The complex formed by sulfur replacing oxygen and carbon replacing oxygen in low quartz (SiO<sub>2</sub>) (charge +1, spin 1/2, about C1 symmetry, nucleus: O with 2 Si at 1.61 to 1.62 Å, 2.69 Å from the atom with the most spin) was studied in DD-PBE0 on HSE06 geometries, where its ¹⁷O isotropic hyperfine coupling constant equals -6.67 MHz, its A<sub>dip</sub>(¹⁷O) (A∥ = A<sub>iso</sub> + 2A_dip) equals -4.28 MHz, its ¹⁷O quadrupolar coupling constant C<sub>Q</sub> equals -5.14 MHz and its N↑ − N↓ in the atom's Voronoi cell equals 0.023 electrons.